Calculated properties

N12 gives SnGeSiO6 in P312, No. 149 a mean electron effective mass of 0.28 electron masses.
DFT-PBEsol predicts that Ga3B2P3Sb2 in R3m (+0.5% biaxial strain in the (0001) plane) has a volume of 19.4 Å³ per atom.
DFT-HSE06 gives SnSi7 in P3m1, No. 156 ([1-100] axis strained uniaxially by -1.6%) a density of states within about 0.2 eV of the Fermi level of 0.032 states/eV per atom.
DFT (LDA) predicts that LiVTe2 in P63/mmc has a lowest optical phonon at the zone centre (negative if imaginary) of 38.26 cm⁻¹.
HISS+SOC predicts that ScPdCu in I4mm has a density of states within about 0.2 eV of the Fermi level of 0.463 states/eV per atom and a mean Fermi velocity of 5.446 10⁵ m/s.
DFT-PBEsol predicts that Zn2Hg2SSe2Te in Pmm2, No. 25 has a transverse speed of sound in a polycrystal of 1.706 km/s and an elastic Debye temperature of 192.9 K.
DFT (LDA) gives NaScCuAgCl6 in R3, No. 146 a mean electron effective mass of 2.30 electron masses.
DFT-HSE06 gives Ca3Sc2O7 in I4/mmm, No. 139 a density of states within about 0.4 eV of the Fermi level of 0.573 states/eV per atom.